Simulation summary

Mg2Rh2P (space group P4/mbm) was studied in r²SCAN, where its shortest Rh–P bond length equals 2.28 angstrom and its shortest Mg–Rh bond length equals 2.64 angstrom.
Within r²SCAN+U, Ag2FeF5 (space group Immm) is found to have a second-order elastic constant C11 of 194 GPa, a second-order elastic constant C12 of 70.4 GPa, a second-order elastic constant C13 of 37.2 GPa, a second-order elastic constant C22 of 106 GPa, a second-order elastic constant C23 of 31.3 GPa and a second-order elastic constant C33 of 77.8 GPa.